Calculated properties

* A15 Nb3Al (Pm-3n), neutral Nb vacancy, 32-atom cell: r2SCAN meta-GGA density of states within about 0.4 eV of the Fermi level 1.066 states/eV per atom
* InSb, (110)-oriented surface, t_film = 14.1 Å: r2SCAN meta-GGA computed band gap 0.7 eV; vs experimental value: bulk InSb (cubic, F-43m): band gap = 0.18 eV (300 K)
* ordered MoS0.5Se1.5 (Pmn21, no. 31), two-dimensional crystal, 2 ML: HSEsol computed smallest direct gap 1.689 eV
* WMoS3Se (Cm), sheet, 2 layers: vdW-DF-cx (remark: doubtful) electron affinity 4.5 eV
* TaS2, sheet: DFT (PBEsol) lattice constant a 3.296 Å, mean distance to the nearest neighbour 2.460 Å, height between the outermost atoms 3.119 Å, mean distance from Ta to its 6 nearest neighbours 2.460 Å
* CdMgSSe (P3m1), (11-20) surface, 4.2 Å film: HSE06@PBE electron affinity 3.3 eV
* NaCl-type SnP, Ge_{P}, 1 in every 16 substituted: MS2 density of states within about 0.4 eV of the Fermi level 0.318 states/eV per atom
* MoSSe (P63mc, no. 186), two-dimensional crystal, 1-layer slab: DFT-LDA (remark: doubtful) electron affinity 3.8 eV
* B2SbP (P-4m2): DFT-LDA energy of mixing from BSb and BP in the F-43m structure 130.2 meV/atom
* MgHgZnTe3 (P3m1, no. 156), Cu_{i}×, 24-atom supercell: DFT (PBEsol) largest shift of a host atom 0.925 Å
* ZrSnS2Se2 (P2/m, no. 10), two-dimensional crystal, 2 ML: rVV10 density of states within about 0.2 eV of the Fermi level 0.171 states/eV per atom
* Ge2Si3C3Sn2 (P3m1, no. 156), Al_{Ge} (4-fold site), doped with 16.7% aluminum: DFT (PBEsol) lattice constant a 3.567 Å, lattice constant c 15.08 Å, mean distance from the doped site to its 4 nearest neighbours 2.352 Å, change in volume per atom 0.072 %
* BeFeCo2 (Fm-3m, no. 225): rev-vdW-DF2 volume 10 Å³/atom
* fluorite-type ScH2 (Fm-3m), (110) surface, 6.7 Å film: DFT (PBEsol) work function 2.2 eV
* HfMoSi (Pnma, no. 62), (010)-oriented surface, t_film = 5.2 Å: DFT (PBEsol) work function 4.1 eV
* ordered MoGe0.5Si1.5 (Amm2, no. 38), (010)-oriented surface, t_film = 9.1 Å: PET-OMAD-S (machine-learned potential) surface energy 2.0 J/m2